Computed values

Formula  Space group  System  Method  Remark  Result
Pt2Cu intermetallic  -  (0001) slab, thickness ~13 Å, Au replacing the outermost Pt atoms  DFT (LDA)  doubtful  electron work function 5.4 eV
CaHOAt  C2/m  -  DFT-r2SCAN  -  volume 22 Å³ per atom
VPt4Pd2  C2/m  -  SevenNet-0 (machine-learned potential)  -  G_Hill 45.93 GPa; E_Hill 128.4 GPa; VRH Poisson's ratio 0.398; longitudinal wave velocity of the polycrystalline aggregate 4.079 km/s; transverse wave speed cT in a polycrystalline solid 1.679 km/s; θD^el 228.3 K
La6SiP2Se3  C2/m  neutral Si-on-Se antisite (site 1 of 2), 36-atom cell  DFT-r2SCAN  -  DOS near EF (about ±0.4 eV) 0.298 states/eV per atom
Pt2ZnGa2 intermetallic  P-3m1  point defect Ag_{Pt}, with 16.7% silver  HISS  -  DOS near EF (about ±0.4 eV) 0.201 states/eV per atom
CaFeO3  Pnma  (100) surface, 10.5 Å film  SevenNet-l3i5 (machine-learned potential)  -  surface energy 0.8 J m⁻²
MgScZn3 intermetallic  Cmcm  (001) face, 8.7 Å thick layer  DFT-HSE06  -  electron work function 4.2 eV
TaPd7 intermetallic  C2/m  neutral point defect Va_{Pd} (next to 12 Pd), 32 atoms per supercell  DFT-r2SCAN  -  mean radial displacement of the defect's first coordination shell (positive outward) -0.018 Å; maximum host-atom displacement Δr_max 0.022 Å
Ti4CSb2P  P-3m1  -  revTPSS  -  DOS near EF (about ±0.4 eV) 0.615 states/eV per atom
TlGeSbBr6  P312  (11-20) face, 14.3 Å thick layer  PET-OMat-S (machine-learned potential)  -  surface energy 0.1 J m⁻²
Cs4H3Br  Pmmm  neutral Cs vacancy (site 1 of 3), 32-atom cell, from the pure elements  DFT-r2SCAN  -  E_form 3.0 eV
NbIr7  Fm-3m  neutral Ir vacancy (next to 10 Ir and 2 Nb), 32-atom cell  LDA+SOC  -  DOS near EF (about ±0.4 eV) 0.831 states/eV per atom
SrWO4  C2/c  Ti substituting for W, 1 in 4  DFT-HSE06  -  calculated largest gap near EF 3.578 eV; calculated ε(lowest unoccupied) − ε(highest occupied) 2.118 eV; total magnetic moment per cell 2 μ_B; highest spin moment of any atom 0.783 μ_B
manganese aluminum germanide MnAl2Ge  Cmcm  -  PET-OMat-S (machine-learned potential)  -  volume 15 Å³ per atom
nickel selenide Ni2Se3  R-3c  (0001) face, 13.0 Å thick layer  DFT (LDA)  -  DOS near EF (about ±0.4 eV) 0.603 states/eV per atom
SrSbO3  C2/m  -  DFT-HSE06  -  calculated bandgap 1.9 eV
In5GaP4Sb2  Cm  point defect Al_{In} (site 2 of 5), on 1 of 15 sublattice sites  r2SCAN+SOC  -  ΔE_sub -0.5 eV
Zn2SiO4  I-42m  -  rigid-ion Morse (force field)  -  lowest optical phonon frequency at Γ (imaginary shown as negative) 190.8 1/cm
CsSiTe3  Cc  neutral point defect Va_{Cs} (17-fold site), 40 atoms per supercell  DFT-r2SCAN  -  mean radial displacement of the defect's first coordination shell (positive outward) -0.032 Å; maximum host-atom displacement Δr_max 0.673 Å
Ag9Cu  P4/mmm  (101) surface, 11.3 Å film  EAM (force field)  -  surface energy 1.0 J m⁻²
Al2BP3  Cm  neutral B vacancy (site 2 of 2), 72-atom cell  DFT-PBEsol  doubtful  total magnetic moment per cell 0.233 μ_B; highest spin moment of any atom 0.039 μ_B
PtPd12In3 intermetallic  P4/mmm  neutral point defect Va_{In} (site 2 of 2), pure-element reservoirs, 32-atom supercell  DFT-PBEsol  -  E_form 3.6 eV
titanium cobalt silicide TiCoSi  P-62m  point defect Cd_{Co}, on 1 of 9 sublattice sites  DFT-HSE06  -  DOS near EF (about ±0.4 eV) 0.315 states/eV per atom
CaLaIr4AsP3  Imm2  -  DFT-PBEsol  -  ΔEf -0.8 eV/atom